Formula & Case & Functional & Remark & Trap energy E$_T$ − E$_V$ for the +2/+1 transition, with respect to the a-In$_3$GaZn$_2$O$_8$ valence band [eV] \\
\hline
O vacancy near the amorphous HfO$_2$/amorphous In$_3$GaZn$_2$O$_8$ interface & interface 2, depth 3.9 Å into a-In$_3$GaZn$_2$O$_8$, 4 indium neighbors & TASK & one site in one model; one charge is only metastable; the defect moves or rebonds away from this site; not converged with the cell's size; a lower structure may be missing; the same calculation in HSE06 missed its lab check & 4.08 \\
V_O with added H near the a-Al$_2$O$_3$/a-In$_3$GaZn$_2$O$_8$ interface & 2.6 Å from interface 1 on the amorphous In$_3$GaZn$_2$O$_8$ side & hybrid DFT (HSE06) & one site in one model; a metastable level; the glass itself may hold the carrier; the passivant doesn't stay bonded at the defect; this method missed its lab check & 1.42 \\